- hydroxylated α-cristobalite SiO$_2$(101) (single silanols, 4.9 OH/nm²), band of the O-C stretch of CH3 bonded to O (one mode per cell) at the reacting site after the step O-H* + Hf(MeCp)2Me(OMe) → O-Hf(MeCp)Me(OMe)* + MeCpH, slab model with a cell area of 1.6 nm²: DFT (PBEsol) (remark: not checked against measurements; the product may have lower forms) infrared intensity (per cell, field normal to the surface) 8.5 km/mol
- monoclinic HfO2 (P21/c), N on O's site next to interstitial Cu, charge +2, on the O site with 3 Hf at 2.04 to 2.14 Å, atom: Hf with 6 O at 2.04 to 2.22 Å, 1 N at 2.16 Å and 1 Cu at 2.56 Å, 2.2 Å from the defect: r2SCAN meta-GGA Bader charge of Hf (ground state) 2.58 e, change in the Bader charge of Hf (from the perfect crystal) -0.08 e